Calculated properties

Compound, Symmetry, Case, Method, Remark, Result
CdZnS2, No. 160, [0001] axis strained uniaxially by -0.8%, PBEsol, -, "energy relative to the unstrained cell 0.476 meV/atom; uniaxial stress, positive in tension -0.748 GPa"
NaBi2TaO6, No. 146, ε_biax = -1.5% in the (10-10) plane, AM05, -, "energy relative to the unstrained cell 2.019 meV/atom; mean in-plane stress, positive in tension -1.523 GPa"
Sr2AlAsO6, No. 225, "+2% strain along [111], no Poisson relaxation", r2SCAN+D3(BJ)-ATM, -, "energy relative to the unstrained cell 5.423 meV/atom; uniaxial stress, positive in tension 7.983 GPa"
KTl2InBr4, No. 10, ε_biax = -0.8% in the (100) plane, PET-OMat-S (machine-learned potential), -, "energy relative to the unstrained cell 0.252 meV/atom; mean in-plane stress, positive in tension -0.136 GPa"
PtSeSO8, Cm, -0.8% biaxial strain in the (010) plane, rev-vdW-DF2, -, "energy relative to the unstrained cell 0.377 meV/atom; mean in-plane stress, positive in tension -0.472 GPa"
RbPbTlBr6, P312, "+1.5% biaxial strain in the (11-20) plane, other dimensions held", PBEsol+D3, doubtful: it relaxed to a cell whose proportions differ from the given one's by over 8%, "energy relative to the unstrained cell 2.001 meV/atom; mean in-plane stress, positive in tension 0.572 GPa"
Ba2Ag2S2Se, No. 12, ε_biax = +3% in the (001) plane, AM05, -, "energy relative to the unstrained cell 11.37 meV/atom; mean in-plane stress, positive in tension 2.174 GPa"
cubic dicalcium silicide, -, [001] axis strained uniaxially by +1.5%, WC, -, "energy relative to the unstrained cell 1.632 meV/atom; uniaxial stress, positive in tension 1.177 GPa"
Mg4ZnO5, No. 166, ε_biax = -0.8% in the (0001) plane, PBEsol, -, "energy relative to the unstrained cell 1.604 meV/atom; mean in-plane stress, positive in tension -3.145 GPa"
BaSr5SSe3Te2, No. 8, [100] axis strained uniaxially by -2.4%, SevenNet-0 (machine-learned potential), -, "energy relative to the unstrained cell 3.812 meV/atom; uniaxial stress, positive in tension -1.530 GPa"
Sn2OFBr, Cmme, +1.8% shear strain between [010] and [001], LDA, -, energy relative to the unstrained cell 0.395 meV/atom; shear stress 0.348 GPa
Ru2Al3, No. 139, [100] axis strained uniaxially by -1%, PET-OMat-S (machine-learned potential), -, "energy relative to the unstrained cell 1.003 meV/atom; uniaxial stress, positive in tension -2.285 GPa"
magnesium silicide, No. 225, "biaxially strained by +3% in the (110) plane, cell otherwise fixed", PBEsol, -, "energy relative to the unstrained cell 15.70 meV/atom; mean in-plane stress, positive in tension 3.710 GPa"
Cr3WSb8, No. 89, ε_biax = -2.4% in the (110) plane, PET-OMat-S (machine-learned potential), -, "energy relative to the unstrained cell 18.81 meV/atom; mean in-plane stress, positive in tension -6.095 GPa"
Na3In2GaO6, No. 162, [0001] axis strained uniaxially by +1%, PBEsol, -, "energy relative to the unstrained cell 0.781 meV/atom; uniaxial stress, positive in tension 2.071 GPa"
TiAu4, No. 87, ε_biax = +2.4% in the (110) plane, mBEEF, -, "energy relative to the unstrained cell 10.86 meV/atom; mean in-plane stress, positive in tension 4.167 GPa"
Al2GeTe, No. 122, [100]–[001] shear strain: +2.25%, LDA, -, energy relative to the unstrained cell 1.564 meV/atom; shear stress 0.856 GPa
Ag5BrI4, No. 139, ε_biax = +2% in the (110) plane, optB88-vdW, -, "energy relative to the unstrained cell 3.860 meV/atom; mean in-plane stress, positive in tension 1.074 GPa"
Zn3CdO2S2, C2, "+3% biaxial strain in the (001) plane, other dimensions held", PBEsol, -, "energy relative to the unstrained cell 18.05 meV/atom; mean in-plane stress, positive in tension 5.634 GPa"
zincblende zinc sulfide, No. 216, [001] axis strained uniaxially by -1%, PET-OMat-S (machine-learned potential), -, "energy relative to the unstrained cell 0.298 meV/atom; uniaxial stress, positive in tension -0.516 GPa"
Pt2Mo-type VNi2, No. 71, "+3% strain along [001], no Poisson relaxation", PET-OMAD-S (machine-learned potential), -, "energy relative to the unstrained cell 11.14 meV/atom; uniaxial stress, positive in tension 10.38 GPa"
RbSc2Cl7, No. 65, "biaxially strained by +3% in the (001) plane, cell otherwise fixed", PET-OMat-S (machine-learned potential), -, "energy relative to the unstrained cell 12.94 meV/atom; mean in-plane stress, positive in tension 2.358 GPa"
BaVNiP2, No. 119, "biaxially strained by +1.6% in the (110) plane, cell otherwise fixed", SevenNet-0 (machine-learned potential), -, "energy relative to the unstrained cell 5.536 meV/atom; mean in-plane stress, positive in tension 2.716 GPa"
rocksalt sodium chloride, -, ε_biax = +2.4% in the (110) plane, LDA, -, "energy relative to the unstrained cell 4.170 meV/atom; mean in-plane stress, positive in tension 1.305 GPa"
SrOs2O6, No. 162, ε_biax = +1.5% in the (0001) plane, r2SCAN-L, -, "energy relative to the unstrained cell 4.800 meV/atom; mean in-plane stress, positive in tension 3.975 GPa"
GaS, R-3m, +3.38% shear strain between [1-100] and [0001], PET-OMat-S+D3(BJ) (machine-learned potential), -, energy relative to the unstrained cell 0.735 meV/atom; shear stress 0.291 GPa
Ba4SrO5, No. 87, [110]–[001] shear strain: +3.38%, MACE-MPA-0 (machine-learned potential), -, energy relative to the unstrained cell 2.621 meV/atom; shear stress 1.185 GPa
Ba3V2O8, R-3m, +0.75% uniaxial strain along [1-100], r2SCAN, -, "energy relative to the unstrained cell 0.220 meV/atom; uniaxial stress, positive in tension 0.594 GPa"
tetragonal zirconia, -, ε_biax = -2% in the (100) plane, PBEsol, -, "energy relative to the unstrained cell 9.225 meV/atom; mean in-plane stress, positive in tension -6.580 GPa"
AlBNP, No. 26, "biaxially strained by +3% in the (001) plane, cell otherwise fixed", PET-OMat-S (machine-learned potential), -, "energy relative to the unstrained cell 22.48 meV/atom; mean in-plane stress, positive in tension 9.460 GPa"
scheelite-type scandium vanadate, No. 88, ε_biax = +0.75% in the (001) plane, r2SCAN+D3(BJ), -, "energy relative to the unstrained cell 1.288 meV/atom; mean in-plane stress, positive in tension 2.637 GPa"
GeSbSe3, No. 148, [1-100] axis strained uniaxially by +0.5%, rVV10, -, "energy relative to the unstrained cell 0.113 meV/atom; uniaxial stress, positive in tension 0.261 GPa"